Crystal, Symmetry, System, Functional, Remark, Substitutional energy [eV]
Ga5PAs3Sb, R3m, "Te substituting for As (site 1 of 3), 1 in 12", PBEsol, doubtful, 0.69
EuFe4Sb12, Im-3, "Mn substituting for Fe, 1 in 8", r2SCAN, "not the ground state; doubtful: the cells may be in different spin or electronic states, so their differences needn't come from the stated change", -1.02
Nb2Zn3Ga, No. 166, "Sc_Nb, 1/8 substitution", r²SCAN+SOC, -, -0.08
ScTiNi4Al2, No. 123, "Si_Al (14-fold site), 1/8 substitution", BEEF-vdW, doubtful: it includes the strain energy of another functional's geometry, 0.05